{"compound": "Bi3Sb3Se2Te7", "space_group": "P3m1, no. 156", "system": "S_Te (site 7 of 7), 1/21 substitution", "method": "vdW-DF2", "remark": "doubtful: it includes the strain energy of another functional's geometry", "substitution energy [eV]": -0.42}
{"compound": "AlNi4Zr5", "space_group": "P4/m, no. 83", "system": "Nb_Zr (4-fold site), 1/15 substitution", "method": "SevenNet-l3i5 (machine-learned potential)", "substitution energy [eV]": 0.47}
{"compound": "HfMoN6Zr4", "space_group": "P3m1, no. 156", "system": "Pb_Zr (site 1 of 4), 1/16 substitution", "method": "HSE", "substitution energy [eV]": 6.16}
{"compound": "VZn7", "space_group": "Fm-3m, no. 225", "system": "Mo_V, 1/4 substitution", "method": "MACE-MPA-0 (machine-learned potential)", "substitution energy [eV]": -0.01}
{"compound": "Rh4SbSn3Sr2", "space_group": "C222, no. 21", "system": "Al_Sn (5-fold site), 1/9 substitution", "method": "PET-OMat-S (machine-learned potential)", "substitution energy [eV]": -0.14}
{"compound": "eulytine (Bi4O12Si3)", "system": "Pt_Bi, 1/8 substitution", "method": "GGA-PBEsol", "substitution energy [eV]": 4.64}
{"compound": "Al3CuNi3Pt", "space_group": "P4mm, no. 99", "system": "Pd_Pt, 1/4 substitution", "method": "rev-vdW-DF2", "remark": "doubtful: it includes the strain energy of another functional's geometry", "substitution energy [eV]": 0.10}
{"compound": "N2ScZr", "space_group": "P4/mmm, no. 123", "system": "Sb_Sc, 1/8 substitution", "method": "vdW-DF-cx", "remark": "doubtful: it includes the strain energy of another functional's geometry", "substitution energy [eV]": 7.08}